Simulation summary

(CH3)3CNH2(ads) → CH3C(CH2)(CH3)NH2(ads) + H(ads) on Ru(0001) with 1.3 nm⁻² of preadsorbed 1,5-cyclooctadiene, 1.59 nm² cell, cod: 1,5-cyclooctadiene | optB88-vdW//rev-vdW-DF2 (remark: the same calculation in rev-vdW-DF2 missed its lab check on clean surfaces' barriers; any barrier to entering the layer is left out) | apparent activation energy relative to the gas-phase reactant: -0.44 eV
(CH3)2NNH2* → CH3N(CH2)NH2* + H* on Cp-precovered Mo(110) (2.3 Cp/nm²), surface cell area 1.75 nm² | RPBE//rev-vdW-DF2 (remark: any barrier to entering the layer is left out) | apparent activation energy relative to the gas-phase reactant: 1.12 eV
reaction Rh(EtCp)(chd)* → Rh(cyclo[CH2CHCHCHCHCH])(EtCp)* + H* on Rh(211) precovered with 11.2 H per nm², 1.78 nm² cell, chd: 1,3-cyclohexadiene | RPBE//rev-vdW-DF2 (remark: the barrier may be far too high, as the path may not begin at the reactant's lowest pose; only an estimate, as no saddle converged; further bonds break past the saddle) | apparent activation energy relative to the gas-phase reactant: 1.55 eV
HCOOH* dissociation to HCOO* and H* on the Ir(111) surface with 1.2 preadsorbed EtCp ligands per nm², surface cell area 1.61 nm² | optB88-vdW//rev-vdW-DF2 (remark: the same calculation in rev-vdW-DF2 missed its lab check on clean surfaces' barriers; any barrier to entering the layer is left out) | apparent activation energy relative to the gas-phase reactant: -0.52 eV
reaction NiCp(NO)* → Ni(cyclo[CCHCHCHCH])(NO)* + H* on Ni/Si-terminated NiSi(111) precovered with 2.6 Si per nm², surface cell area 1.16 nm² | RPBE//rev-vdW-DF2 | apparent activation energy relative to the gas-phase reactant: 1.02 eV
SiHCl3* dissociation to SiCl3* + H* on the (112) face of Si-terminated tetragonal MoSi2 carrying 1.8 C6H6 per nm², surface cell area 1.65 nm² | RPBE//rev-vdW-DF2 (remark: any barrier to entering the layer is left out; only an estimate, as no saddle converged) | apparent activation energy relative to the gas-phase reactant: 1.00 eV
MoOCl3* → MoCl3* + O* on the Si-terminated Mo5Si3(110) surface | rev-vdW-DF2 (remark: this method missed its lab check; the barrier may be far too high, as the path may not begin at the reactant's lowest pose) | apparent activation energy relative to the gas-phase reactant: -2.73 eV
reaction SiH3CH3* → SiH2CH3* + H* on Si-terminated MnP-type RhSi(011) (axes b < a < c) precovered with 8.8 CH3 per nm², surface cell area 1.58 nm² | RPBE//rev-vdW-DF2 (remark: the layer has a lower arrangement that the search missed; the barrier may be too high, as the path starts above the reactants' lowest state; counts from the reactant's rearranged layer; the top may be too high, as its layer is in a higher form than the reactant's; the search may have missed a lower arrangement of the layer) | apparent activation energy relative to the gas-phase reactant: 2.32 eV
the reaction RuH2(PF3)4* → RuH(PF3)4* + H* on Al/Ru-terminated RuAl(110) | r2SCAN+rVV10//rev-vdW-DF2 (remark: the same calculation in rev-vdW-DF2 missed its lab check; an earlier saddle may be higher; the slab's lower magnetic state isn't used; further bonds break past the saddle; the top lies below the separated reactants or products) | apparent activation energy relative to the gas-phase reactant: -1.55 eV
the reaction Cu(P(CH3)3)(acac)* → Cu(CH3C(O)CHC(CH2)O)(P(CH3)3)* + H* on Al-terminated θ-CuAl2(001) precovered with 5.5 C2H5 per nm², 1.83 nm² cell, acac: acetylacetonate | rev-vdW-DF2 (remark: this method missed its lab check on clean surfaces' barriers; the surface itself rearranges; the layer rearranges into a higher form than its reference, and a lower one may exist) | apparent activation energy relative to the gas-phase reactant: 0.77 eV
Co(CO)3(NO)* fragmentation step giving Co(CO)2(NO)* + CO* on a CoSi2(110) slab with an Co/Si mixed termination | optB88-vdW//rev-vdW-DF2 (remark: the same calculation in rev-vdW-DF2 missed its lab check; the barrier may be far too high, as the path may not begin at the reactant's lowest pose; it probably has a faster way to split; the saddle is mainly another motion than the bond's breaking) | apparent activation energy relative to the gas-phase reactant: -1.83 eV
reaction Al(N(CH3)2)3* → Al(N(CH3)2)2* + N(CH3)2* on Al/Ni-terminated NiAl(110) precovered with 1.2 iPr-dad per nm², 1.64 nm² cell, iPr-dad: 1,4-diisopropyl-1,4-diazabutadiene | r2SCAN+rVV10//rev-vdW-DF2 (remark: the same calculation in rev-vdW-DF2 missed its lab check on clean surfaces' barriers; any barrier to entering the layer is left out) | apparent activation energy relative to the gas-phase reactant: -1.46 eV
dissociation of Si3H8* into SiH3SiH2SiH2* and H* on the Si-terminated C54 TiSi2(111) surface precovered with 8.8 Br atoms/nm², surface cell area 1.36 nm² | RPBE//rev-vdW-DF2 (remark: the layer has a lower arrangement that the search missed; the surface itself rearranges; counts from the reactant's rearranged layer; the top may be too high, as its layer is in a higher form than the reactant's; the search may have missed a lower arrangement of the layer; may include a further rebuilding of the surface; the layer is metastable) | apparent activation energy relative to the gas-phase reactant: 3.39 eV
SiH2I2* ⟶ SiHI2* + H* on a 6.3 nm⁻² I-precovered, Si-terminated PtSi(011) surface (b < a < c), surface cell area 1.58 nm² | r2SCAN+rVV10//rev-vdW-DF2 (remark: the same calculation in rev-vdW-DF2 missed its lab check on clean surfaces' barriers) | apparent activation energy relative to the gas-phase reactant: 1.46 eV
dissociation of adsorbed Co(CO)3(NO) into adsorbed Co(CO)2(NO) and CO on the Co/Si-terminated CoSi(100) surface bearing 6.8 Cl atoms per nm², surface cell area 1.17 nm² | optB88-vdW//rev-vdW-DF2 (remark: the same calculation in rev-vdW-DF2 missed its lab check on clean surfaces' barriers; the surface itself rearranges; the layer rearranges into a higher form than its reference, and a lower one may exist) | apparent activation energy relative to the gas-phase reactant: -0.28 eV
dissociation of adsorbed Si3H8 into adsorbed SiH3SiH2SiH2 and H on the Ni-covered, Si-terminated NiSi2(111) surface (15.6 Ni nm⁻²), surface cell area 1.15 nm² | RPBE//rev-vdW-DF2 | apparent activation energy relative to the gas-phase reactant: -1.55 eV